Computed values

Formula  Symmetry  Theory  Calculated bandgap energy [eV]  experimental value
KAcTe$_{2}$  R-3m, #166  r2SCAN+rVV10  2.16  -
Mg$_{3}$AsN  Imma, #74  DFT-HSE06  2.28  -
AuCdSn$_{3}$  R-3m, #166  DFT-r2SCAN  0.00  -
BiTeI  C2/m, #12  HSE06 with spin-orbit coupling  0.80  BiTeI (P3m1): optical gap 0.45 eV (295 K, indirect edge, includes participating phonon energy, absorption edge)
MgAl$_{2}$Se$_{4}$  R-3m, #166  DFT-PBE  1.09  -
LiAl(CO$_{3}$)$_{2}$  C2/c, #15  DFT-HSE06  6.93  -
InAlSiSe$_{4}$  I-4, #82  DFT-HSE06  2.13  -
Li$_{2}$ZrN$_{2}$  P-3m1, #164  rev-vdW-DF2  1.71  -